Calculated properties

MoNb7 (space group I4/mmm)
functional: HSEsol
density of states within about 0.2 eV of the Fermi level: 0.991 states/eV per atom
elastic constant C13: 154.2 GPa
elastic constant C33: 298.4 GPa

FeLa2P3Rh4 (space group P-4m2)
functional: revTPSS
density of states within about 0.2 eV of the Fermi level: 0.569 states/eV per atom
spin polarisation near the Fermi level: -8.41 %
largest spin moment on one atom: 2.708 μB